{"formula": "orthorhombic intermetallic Na2Pd3Sn5", "sg": "Cmc21", "xc": "r²SCAN", "shear modulus of elasticity [GPa]": 20, "elastic modulus [GPa]": 54}